DFT results

| Formula | Space group | Case | Theory | Remark | ZPE-uncorrected E_bind(B_i–vacancy) with attraction taken as positive [eV] | Eb(B–vacancy) for interstitial B (positive = bound, incl. r²SCAN ZPE) [eV] |
|---|---|---|---|---|---|---|
| NbAl₃ | I4/mmm, #139 | B at a vacancy trap on the Al sublattice, energetically preferred site on the aluminum sublattice, boron adjacent to 4 Nb and 8 Al | PBEsol on rescaled r2SCAN geometries | not checked against measurements | 2.06 | 2.14 |